## NiTi [Pnma], (010) surface, 8.1 Å film
LDA results
remark: doubtful: it includes the strain energy of another functional's geometry
surface energy: 2.51 J/m²

## Mo2Cr(0001) surface [P-3m1, No. 164], 5.3 Å thick film
LDA results
remark: doubtful: it includes the strain energy of another functional's geometry
surface energy: 3.39 J/m²

## TaNb2C3(100) surface [P4/nmm, No. 129], 6.3 Å thick film
HSE06 results
remark: doubtful: it includes the strain energy of another functional's geometry
surface energy: 3.46 J/m²

## HfTa4Ir5(110) surface [P4/mmm, No. 123], 4.1 Å thick film
PBEsol results
surface energy: 2.86 J/m²

## HgZn4S3Te2 [R3m], (11-20) surface, 4.1 Å film
r2SCAN results
surface energy: 0.21 J/m²

## VW2CN2(11-20) surface [P-6m2, No. 187], 4.3 Å thick film
PBEsol results
surface energy: 3.58 J/m²

## Mg3Y2Sc(110) surface [P4/mmm, No. 123], 7.8 Å thick film
HSE06 results
remark: doubtful: it includes the strain energy of another functional's geometry
surface energy: 1.05 J/m²

## Nb6Mn5Ru(001) surface [Immm, No. 71], 12.9 Å thick film
HSE06 results
remark: doubtful: it includes the strain energy of another functional's geometry
surface energy: 3.24 J/m²